First-principles data

r2SCAN run on Mg3ZnSn2O8 in Imm2, neutral Mg vacancy (6-fold site), 28-atom cell, from the pure elements finished: formation energy = 9.0 eV
r2SCAN run on cubic Laves phase TiCr2, manganese-on-titanium substitution (MnTi), sublattice concentration 1/8 finished: density of states within about 0.4 eV of the Fermi level = 0.702 states/eV per atom, spin polarisation near the Fermi level = 19.40 %, net spin moment of the cell = 2.409 μB, largest spin moment on one atom = 3.430 μB
PBEsol run on Pt2Si in P31m, iron-on-platinum substitution (FePt) (11-fold site), sublattice concentration 1/18 finished: lattice constant a = 6.432 Å, lattice constant c = 3.585 Å, mean distance from the doped site to its 11 nearest neighbours = 2.770 Å, change in volume per atom = -0.472 %
PBEsol run on Pt6AuCu5 in Immm, (001)-oriented surface, 11.6 Å thick film finished: work function = 5.4 eV
PET-OMAD-S (machine-learned potential) run on Al6Ge5 in R-3c, magnesium-on-germanium substitution (MgGe) (4-fold site), sublattice concentration 1/20 finished: substitution energy = 1.3 eV
LDA run on Sn2Si4C3Ge3 in P1, neutral carbon vacancy (VC) (next to 3 Si), 24-atom host supercell finished: density of states within about 0.4 eV of the Fermi level = 0.199 states/eV per atom
PBEsol run on Mn2PtNi9 in P-3m1, (0001) surface, 18.4 Å film finished: mean distance to the nearest neighbour = 2.478 Å, distance between the film's outermost nuclei = 16.55 Å, shortest distance between two atoms = 2.460 Å
HSE06 run on Ba2IrPtGe in P4/nmm finished: elastic constant C33 = 62.14 GPa, elastic constant C44 = 9.75 GPa, Poisson's ratio (Hill average) = 0.313